At the vdW-DF3-opt1 level, the (010) YScO₄ surface (space group #8) (8.9 Å thick film) shows a calculated smallest direct gap of 2.572 eV.